Computed values

DFT (LDA) run on Fe3Pt [P4/mmm, No. 123], at the lattice parameters of Fe3Co finished: average DOS within approximately ±0.2 eV of the Fermi level = 1.391 states/eV per atom, mean Fermi speed = 2.847 10⁵ m/s, spin polarization around the Fermi energy = -27.89 %, largest local spin magnetic moment μ_spin = 2.304 μB; vs lab value: unstrained Fe3Pt (ordered fcc, Pm-3m): ordered moment 2.7 μB (for Fe)
DFT (PBE) run on ordered Hf0.25Ti0.5Zr0.25Si [Pmmm, No. 47] finished: average DOS within approximately ±0.2 eV of the Fermi level = 0.547 states/eV per atom
DFT (PBE) run on MoVN2 [P4/mmm, No. 123], at 2.5 GPa finished: average DOS within approximately ±0.2 eV of the Fermi level = 0.752 states/eV per atom
DFT (PBE) run on IrPt [C2/m] finished: average DOS within approximately ±0.2 eV of the Fermi level = 1.306 states/eV per atom, mean Fermi speed = 3.838 10⁵ m/s
DFT (PBE) run on perovskite SrFeO3 finished: average DOS within approximately ±0.2 eV of the Fermi level = 0.214 states/eV per atom, spin polarization around the Fermi energy = -20.96 %, largest local spin magnetic moment μ_spin = 2.883 μB; vs lab value: ordered moment 2.7 μB (cubic perovskite, for Fe, spiral order, near-stoichiometric oxygen)
DFT (PBE) run on rutile RhO2, +2.25% [110] uniaxial strain finished: average DOS within approximately ±0.2 eV of the Fermi level = 0.619 states/eV per atom
RPBE run on YCo2Pb2 [I4/mmm, No. 139] finished: average DOS within approximately ±0.2 eV of the Fermi level = 0.850 states/eV per atom, spin polarization around the Fermi energy = -0.87 %, largest local spin magnetic moment μ_spin = 0.739 μB
DFT (PBE) run on CaIn [Pm-3m, No. 221] finished: average DOS within approximately ±0.2 eV of the Fermi level = 0.495 states/eV per atom, mean Fermi speed = 8.826 10⁵ m/s, G_Hill = 18.75 GPa, Hill-averaged Young's modulus = 47.58 GPa, c11 = 43.97 GPa, c12 = 29.45 GPa
DFT (PBEsol) run on HfMoN2 [P-6m2, No. 187], -4.5% (0001) biaxial strain finished: average DOS within approximately ±0.2 eV of the Fermi level = 0.336 states/eV per atom, mean Fermi speed = 5.120 10⁵ m/s, total energy per atom referenced to zero strain = 108.2 meV per atom, average in-plane stress (σxx + σyy)/2 (tensile > 0) = -34.11 GPa
optB88-vdW run on AlW7 [Cmmm, No. 65] finished: average DOS within approximately ±0.2 eV of the Fermi level = 0.485 states/eV per atom
DFT (r2SCAN) run on ordered Ta0.5Nb0.5RuCo [Imm2, No. 44], -0.5% [010] uniaxial strain finished: average DOS within approximately ±0.2 eV of the Fermi level = 1.303 states/eV per atom, total energy per atom referenced to zero strain = 0.320 meV per atom, axial stress under uniaxial loading (tensile positive) = -1.372 GPa
DFT (PBEsol) run on Ti9Nb [P-6m2], -1.5% uniaxial strain along [0001] finished: average DOS within approximately ±0.2 eV of the Fermi level = 1.257 states/eV per atom, total energy per atom referenced to zero strain = 2.100 meV per atom, axial stress under uniaxial loading (tensile positive) = -2.259 GPa
DFT (LDA) run on IrPd2NiSi4 [Pm, No. 6] finished: average DOS within approximately ±0.2 eV of the Fermi level = 0.227 states/eV per atom
DFT (PBEsol) run on Co2GaSn [P4/mmm, No. 123], at 3 GPa (remark: doubtful: the average over energy may be far from the value at the Fermi level itself, and can even change the other way) finished: average DOS within approximately ±0.2 eV of the Fermi level = 0.469 states/eV per atom, spin polarization around the Fermi energy = 14.70 %
rev-vdW-DF2 run on WTaTe4 [P-6m2, No. 187] finished: average DOS within approximately ±0.2 eV of the Fermi level = 0.545 states/eV per atom, G_Hill = 27.65 GPa, Hill-averaged Young's modulus = 67.07 GPa, c11 = 116.2 GPa, c12 = 33.23 GPa, c13 = 12.86 GPa
DFT (PBE) run on Mo3Ru6Ni [P3m1, No. 156], +1.5% [1-100] uniaxial strain finished: average DOS within approximately ±0.2 eV of the Fermi level = 1.058 states/eV per atom